DFT-r2SCAN run on Zn5AuY6 (space group Cmmm) finished: reflectance at 450 nm = 47 %, reflectance at 550 nm = 48 %, reflectance at 633 nm = 49 %, reflectance at 650 nm = 49 %
r2SCAN shifted to the HSE06 gap run on CeLiNaS3 (space group P21/m) finished: n(0) = 2.43, optical dielectric constant = 5.89, n at 589 nm = 2.81, optical birefringence (λ → ∞) = 0.220, optical birefringence at 589 nm = 0.364, photon energy at which the direct absorption coefficient reaches 1 μm⁻¹ = 2.32 eV